Within PET-OMat-S (machine-learned potential), Hg2SnSiP4 in I-4 is found to have an energy of formation of -0.01 eV per atom.

Zn2Cd2MgPbSe6 in Cm was studied in HSE06 (remark: doubtful: the cell and its end members may not have kept one structure), where its energy of mixing from PbCd3Zn2Se6 and PbMg3Zn2Se6 in the Cm structure equals -2.652 meV/atom.

AlGa2P2As in P-3m1 was studied in HSE06 (remark: without LO-TO splitting), where its top optical phonon equals 294 cm⁻¹.

Co3IrGeSi3 in R3 was studied in HISS, where its volume equals 11.3 Å³ per atom.

Within rVV10, vanadium(IV) telluride (VTe2) in P-6m2 (+1% biaxial strain in the (0001) plane) is found to have a net moment of 0.31 μB per atom.

CdK2SiS4 in I-42m was studied in BEEF-vdW, where its energy of formation equals -1.05 eV per atom.

ZnCd4MgO6 in Pm was studied in HSE06, where its mean distance from Mg to its 4 nearest neighbours equals 1.994 Å and its mean distance from Cd to its 4 nearest neighbours equals 2.188 Å.

Mo2TiZrSi2 in P4mm was studied in r²SCAN, where its lowest optical phonon at the zone centre (negative if imaginary) equals 132.6 cm⁻¹.

Al5As3Bi2 in R3m was studied in WC (remark: doubtful: it includes the strain energy of another functional's geometry), where its energy of formation equals -0.18 eV per atom.

Within r2SCAN+rVV10, SnBa4SiS8 in Pm is found to have a volume of 28.0 Å³ per atom.

SnZnTi2 in I4/mmm was studied in MACE-MPA-0 (machine-learned potential) (remark: without LO-TO splitting), where its top optical phonon equals 244 cm⁻¹.

CdRb2Cs2P2 in R-3m was studied in SCAN+rVV10, where its hole mass (harmonic mean over directions) equals 1.342 m_e.

IrKTe2 in P6_3/mmc was studied in vdW-DF3-opt2, where its energy of formation equals -0.46 eV per atom.

Within LDA, TaV3Mo4 in Pmmm is found to have a volume of 14.4 Å³ per atom.

Within r²SCAN, K2TaBiO6 in Fm-3m (remark: doubtful) is found to have a hole mass (harmonic mean over directions) of 1.426 m_e.

Within HSE06+D3(BJ), ordered In0.25Al0.75S in P6_3mc is found to have an energy of formation of -0.94 eV per atom.

Al6AgCuNi4 in C2/m was studied in PBEsol, where its longitudinal speed of sound in a polycrystal equals 6.191 km/s, its transverse speed of sound in a polycrystal equals 3.174 km/s and its elastic Debye temperature equals 455.2 K.

Within PBEsol, RuMn2C6N6 in P-31m (remark: not the ground state; without LO-TO splitting) is found to have a top optical phonon of 2087 cm⁻¹.

Within r²SCAN, aluminium monoselenide (AlSe) in R-3m (remark: doubtful: it includes the strain energy of another functional's geometry) is found to have an energy relative to the R3m structure of 4.78 meV/atom.

AgLaO3 in Ama2 was studied in PBEsol, where its hole mass (harmonic mean over directions) equals 2.054 m_e, its shear modulus (Hill average) equals 48.79 GPa, its Young's modulus (Hill average) equals 127.7 GPa, its Poisson's ratio (Hill average) equals 0.308 and its longitudinal speed of sound in a polycrystal equals 5.137 km/s.

Within PBEsol, ordered SrS0.2Se0.8 in I4/mmm (at 1 GPa) (remark: without LO-TO splitting) is found to have a top optical phonon of 235 cm⁻¹.

K2Cs2SSe in R3m was studied in AM05 (remark: doubtful: it includes the strain energy of another functional's geometry), where its energy of mixing from Cs4SSe and K4SSe in the R-3m structure equals 33.21 meV/atom.

Within r²SCAN, TiZrHf2O8 in Cmm2 (+2.4% biaxial strain in the (001) plane) is found to have a lowest optical phonon at the zone centre (negative if imaginary) of 43.14 cm⁻¹, a mean electronic relative permittivity of 4.980 and a long-wavelength refractive index (mean over directions) of 2.232.

Within PBEsol, Ag2HgSiTe2Se2 in Pc is found to have a volume of 27.5 Å³ per atom.